| Formula | System | Theory | Remark | Result |
|---|---|---|---|---|
| amorphous Si3N4 surface with 4.3 NH2 nm⁻² and 4.3 NH nm⁻² | reaction N-H* + HfCl4 → N-HfCl3* + HCl at a full inhibitor layer of benzotriazole (bound by benzotriazole + NH2* → C6H4N3* + NH3; 3.4 per nm²), 1.16 nm² supercell | HSE06-D3(BJ)//r2SCAN+rVV10 | not checked against measurements; from a constrained structure, not a true saddle; its edge-sharing tetrahedra may be unusually reactive; one patch of a glass that a learned potential made; the slab has a lower form | transition-state energy (relative to the separated reactants) 1.28 eV; activation barrier (from the adsorbed state) 2.05 eV; shift of the transition-state energy by the inhibitor (inhibited less uninhibited surface, each at its best site) 2.78 eV |
| amorphous SiBCN with 8 at.% H (Si28B24N54C8H10 model) | reaction Si-N + NH3 → Si-NH2 + H-N of one molecule with one Si-N bond, lowest located in a site search for this bond type | r2SCAN+rVV10 | barely checked against measurements; the glass is a bond-switching model; this glass's gap and easiest reactions may be those of defects; probably about 0.2 eV too low, to judge by coupled cluster on molecules | transition-state energy (relative to the free gas and the empty glass) -0.75 eV |
| bare TiN(100) surface | reaction Mo(cht)(CO)3 → Mo(cht)(CO)2* + CO* (Mo(cht)(CO)3 = tricarbonyl(cycloheptatriene)molybdenum) at a full inhibitor layer of butanethiol (bound by BuSH → C4H9S* + ½ H2; 5.6 per nm²), less one molecule per cell,, 1.78 nm² supercell | optB88-vdW//r2SCAN+rVV10 | not checked against measurements; from a constrained structure, not a true saddle; the reference layer relaxed to a lower form | transition-state energy (relative to the separated reactants) 3.60 eV; activation barrier (from the adsorbed state) 4.34 eV; shift of the transition-state energy by the inhibitor (inhibited less uninhibited surface, each at its best site) 4.45 eV |
| amorphous SiO2 | reaction Si-O + HCl → Si-Cl + H-O of one molecule with one Si-O bond, mean over 3 typical bonds | r2SCAN on r2SCAN+rVV10 geometries | barely checked against measurements; a learned potential made the glass; probably about 0.2 eV too low, to judge by coupled cluster on molecules; at some sites the attacked bond doesn't fully break | transition-state energy (relative to the free gas and the empty glass) 1.84 eV; activation barrier (from the molecule's lowest state beside the bond) 1.84 eV |
| hydroxylated m-ZrO2(-111) with 4.5 × 10¹⁴ bridging OH/cm² | reaction Zr(NMe2)4 → Zr(NMe2)3* + NMe2* (Zr(NMe2)4 = tetrakis(dimethylamido)zirconium) at a full inhibitor layer of (dimethylamino)trimethylsilane (bound by SiMe3(NMe2) + H* → SiC3H9* + C2H7N; 3.0 per nm²), 1.33 nm² supercell | ωB97M-V//r2SCAN+rVV10 | not checked against measurements; a higher saddle may lie on the way; from a constrained structure, not a true saddle | transition-state energy (relative to the separated reactants) 2.44 eV; activation barrier (from the adsorbed state) 3.24 eV; shift of the transition-state energy by the inhibitor (inhibited less uninhibited surface, each at its best site) 4.33 eV |
| amorphous HfO2 with 6.7 OH per nm² | reaction [C5H7O2]* + Hf(NEtMe)4 → NEtMe* + [C5H7O2]Hf(NEtMe)3* (Hf(NEtMe)4 = tetrakis(ethylmethylamido)hafnium) at a full inhibitor layer of acetylacetone (enol) (bound by Hacac + OH* → C5H7O2* + H2O; 3.3 per nm²), less one molecule per cell,, 1.19 nm² cell | HSE06-D3(BJ)//r2SCAN+rVV10 | not checked against measurements; from a constrained structure, not a true saddle; one patch of a glass that a learned potential made | transition-state energy (relative to the separated reactants) 1.39 eV |
| amorphous Al2O3 with 7.2 OH per nm² | reaction O-[C4H12NSi]* + MoOCl4 → O-MoOCl3* + [C4H12NSi]Cl at a full inhibitor layer of bis(dimethylamino)dimethylsilane (bound by SiMe2(NMe2)2 + H* → SiC4H12N* + C2H7N; 1.8 per nm²), less one molecule per cell,, 1.11 nm² cell | r2SCAN+rVV10 | not checked against measurements; an unconfirmed saddle; one patch of a glass that a learned potential made; other bonds change too; the slab has a lower form | transition-state energy (relative to the separated reactants) -0.65 eV; activation barrier (from the adsorbed state) 0.41 eV |
| bare W(110) surface | reaction Hf(MeCp)2Me(OMe) → C14H19HfO* + H* (by C-H scission; Hf(MeCp)2Me(OMe) = methoxo(methyl)bis(methylcyclopentadienyl)hafnium) at a full inhibitor layer of butanethiol (bound by BuSH → C4H9* + S* + ½ H2; 2.7 per nm²), 1.48 nm² supercell | r2SCAN+rVV10 | not checked against measurements | transition-state energy (relative to the separated reactants) 0.54 eV; activation barrier (from the adsorbed state) 1.45 eV; shift of the transition-state energy by the inhibitor (inhibited less uninhibited surface, each at its best site) 3.47 eV; reaction energy (from the separated reactants to the adsorbed products) -0.34 eV |
| bare Ru(0001) | reaction [C4H10O3P]H* + RuCp2 → [C4H10O3P]Ru(C5H5)* + CpH (RuCp2 = bis(cyclopentadienyl)ruthenium) at a full inhibitor layer of butylphosphonic acid (bound by BuPO3H2 → PC4H10O3* + ½ H2; 5.7 per nm²), less one molecule per cell,, 1.57 nm² cell | r2SCAN+rVV10 | not checked against measurements; from a constrained structure, not a true saddle; the reference layer relaxed to a lower form | transition-state energy (relative to the separated reactants) 2.95 eV; activation barrier (from the adsorbed state) 3.48 eV |
| Cu2O(100) with 5.6 bridging OH per nm² (a model of copper's native oxide) | reaction O-H* + MoCl5 → O-MoCl4* + HCl at a full inhibitor layer of bis(dimethylamino)dimethylsilane (bound by SiMe2(NMe2)2 + H* → SiC4H12N* + C2H7N; 1.4 per nm²), less one molecule per cell,, 1.43 nm² cell | r2SCAN+rVV10 | not checked against measurements | transition-state energy (relative to the separated reactants) -2.45 eV; activation barrier (from the adsorbed state) 0.52 eV; shift of the transition-state energy by the inhibitor (inhibited less uninhibited surface, each at its best site) -0.21 eV; reaction energy (from the separated reactants to the adsorbed products) -2.72 eV; reaction energy (from the separated reactants to the separated products) -2.39 eV |
| amorphous Ta2O5 film surface with an areal OH density of 4.7/nm² | reaction O-H* + Ru(tmm)(CO)3 → O-Ru(CO)3(tmm·H)* (Ru(tmm)(CO)3 = tricarbonyl(trimethylenemethane)ruthenium) at a full inhibitor layer of butanethiol (bound by BuSH + OH* → C4H9S* + H2O; 3.1 per nm²), 1.27 nm² supercell | r2SCAN+rVV10 | not checked against measurements; one patch of a glass that a learned potential made; the slab has a lower form | transition-state energy (relative to the separated reactants) 0.95 eV; activation barrier (from the adsorbed state) 1.64 eV; shift of the transition-state energy by the inhibitor (inhibited less uninhibited surface, each at its best site) 0.69 eV; reaction energy (from the separated reactants to the adsorbed products) -0.59 eV |
| Si42C10O64 model of amorphous silicon oxycarbide containing 9 at.% carbon and no hydrogen | reaction Si-C + H2O → Si-OH + H-C of one molecule with one Si-C bond, single site chosen for low TS energy, bond length: 2.05 Å, attacked Si coordination: 2 O + 2 C, leaving C coordination: 4 Si, angles to the bond at that C: 100°, 101°, 113° | PBE0-D3(BJ) on r2SCAN+rVV10 geometries | barely checked against measurements; the glass is a bond-switching model; probably about 0.2 eV too low, to judge by coupled cluster on molecules | transition-state energy (relative to the free gas and the empty glass) 0.40 eV; activation barrier (from the molecule's lowest state beside the bond) 0.76 eV |
| bare Cu(111) surface | reaction Hf(MeCp)2Me(OMe) → Hf(MeCp)2(OMe)* + Me* (Hf(MeCp)2Me(OMe) = methoxo(methyl)bis(methylcyclopentadienyl)hafnium) at a full inhibitor layer of aniline (bound by aniline → C6H6N* + ½ H2; 5.4 per nm²), less one molecule per cell,, 1.48 nm² supercell | rev-vdW-DF2//r2SCAN+rVV10 | not checked against measurements; a lower path may exist; a surface atom is drawn up, over an unknown barrier; from a constrained structure, not a true saddle | transition-state energy (relative to the separated reactants) 1.95 eV; activation barrier (from the adsorbed state) 2.50 eV; shift of the transition-state energy by the inhibitor (inhibited less uninhibited surface, each at its best site) 2.24 eV |
| bare Mo(110) surface | reaction [C4H9S]* + Mo(CO)6 → [C4H9S]Mo(CO)5* + CO at a full inhibitor layer of butanethiol (bound by BuSH → C4H9S* + ½ H2; 5.9 per nm²), 1.54 nm² supercell | rev-vdW-DF2//r2SCAN+rVV10 | not checked against measurements; a structure isn't fully relaxed; from a constrained structure, not a true saddle | transition-state energy (relative to the separated reactants) 4.95 eV; activation barrier (from the adsorbed state) 5.26 eV |
| bare NiAl(110) | reaction MoO2Cl2 → MoO2Cl* + Cl*, 0.92 nm² cell | r2SCAN+rVV10 | this method missed its lab check on barriers; a higher saddle may lie on the way | transition-state energy (relative to the separated reactants) -2.53 eV |
| Si(100)-(2×1), with one H on each dimer atom | reaction Si-H* + Hf(MeCp)2Me2 → Si-Me* + HfH(MeCp)2Me (Hf(MeCp)2Me2 = dimethylbis(methylcyclopentadienyl)hafnium), 1.18 nm² cell | HSE06-D3(BJ)//r2SCAN+rVV10 | r2SCAN+rVV10 missed its lab check on barriers | transition-state energy (relative to the separated reactants) 0.31 eV |
| a-SiN:H with 20 at.% H (Si44N62H26 model) | reaction Si-N + NH3 → Si-NH2 + H-N of one molecule with one Si-N bond, at one 1.79 Å bond picked for a low transition state and for a low product, with the attacked Si bonded to 1 H and 3 N, and the leaving N to 1 H and 2 Si at angles of 109° and 136° to the bond | rev-vdW-DF2 on r2SCAN+rVV10 geometries | barely checked against measurements; the glass is a bond-switching model; probably about 0.2 eV too low, to judge by coupled cluster on molecules; includes a lasting rearrangement of the glass | transition-state energy (relative to the free gas and the empty glass) 0.32 eV |
| a-MoO3 with 4.1 OH/nm² (Mo native oxide model) | reaction Hf(NMe2)4 → Hf(NMe2)3* + NMe2* (Hf(NMe2)4 = tetrakis(dimethylamido)hafnium) at a full inhibitor layer of ethanol (bound by EtOH + OH* → C2H5O* + H2O; 3.4 per nm²), less one molecule per cell,, 1.46 nm² supercell | HSE06-D3(BJ)//r2SCAN+rVV10 | not checked against measurements; from a constrained structure, not a true saddle; one patch of a glass that a learned potential made | transition-state energy (relative to the separated reactants) -1.49 eV; shift of the transition-state energy by the inhibitor (inhibited less uninhibited surface, each at its best site) -0.68 eV |
| model native oxide of W: a-WO3, 4.1 OH nm⁻² | reaction O-H* + MoO2Cl2 → O-MoO2Cl* + HCl at a full inhibitor layer of butanethiol (bound by BuSH + OH* → C4H9S* + H2O; 4.1 per nm²), less one molecule per cell,, 1.46 nm² supercell | HSE06-D3(BJ)//r2SCAN+rVV10 | not checked against measurements; one patch of a glass that a learned potential made | transition-state energy (relative to the separated reactants) 0.17 eV; activation barrier (from the adsorbed state) 1.21 eV; shift of the transition-state energy by the inhibitor (inhibited less uninhibited surface, each at its best site) 0.49 eV; reaction energy (from the separated reactants to the adsorbed products) -1.15 eV; reaction energy (from the separated reactants to the separated products) -0.70 eV |
| organosilica glass (SiCOH) with Si:CH3 = 3:2 (model composition Si27C18O45H54) | reaction Si-O + H2S → Si-SH + H-O of one molecule with one Si-O bond, scission of a representative 1.62 Å bond, with 3 O and 1 C around the attacked silicon and 2 Si subtending 150° at the leaving oxygen | rev-vdW-DF2 on r2SCAN+rVV10 geometries | barely checked against measurements; the glass is a bond-switching model; probably about 0.2 eV too low, to judge by coupled cluster on molecules | transition-state energy (relative to the free gas and the empty glass) 1.79 eV; activation barrier (from the molecule's lowest state beside the bond) 2.08 eV |
| hydrogenated amorphous silicon carbonitride (SiCN:H) with 39% H (modelled as Si36N22C28H54) | reaction Si-H + H2O → Si-OH + H2 of one molecule with one Si-H bond, at one 1.48 Å bond picked for a low product, with the attacked Si bonded to 2 H, 1 N and 1 C, and the leaving H to 1 Si | rev-vdW-DF2 on r2SCAN+rVV10 geometries | barely checked against measurements; the glass is a bond-switching model; probably about 0.2 eV too low, to judge by coupled cluster on molecules | transition-state energy (relative to the free gas and the empty glass) 1.25 eV; activation barrier (from the molecule's lowest state beside the bond) 1.60 eV |